With r2SCAN meta-GGA, we obtain for K2MoO3(TeO3) (R3m) a density of 4.26 g/cm^3, an energy above the convex hull of competing phases of 64 meV per atom and a cohesive energy (E_coh) of 4.52 eV per atom.
Calculations on Na3CrO3F3 (P1) with r2SCAN+rVV10 yield a density of 3.11 g/cm^3, an energy above the convex hull of competing phases of 71 meV per atom and a cohesive energy (E_coh) of 4.26 eV per atom.
Calculations on OsPTe (P21/c) with r2SCAN meta-GGA yield a density of 10.25 g/cm^3, an energy above the convex hull of competing phases of -54 meV per atom and a cohesive energy (E_coh) of 5.02 eV per atom.
When MoAlB (Cmcm) is measured, the density is 6.373 g/cm³. Calculations on MoAlB MAB phase with r2SCAN meta-GGA yield a density of 6.41 g/cm^3, an energy above the convex hull of competing phases of -44 meV per atom, a cohesive energy (E_coh) of 5.62 eV per atom and a Fermi-level density of states of 0.22 per eV per atom.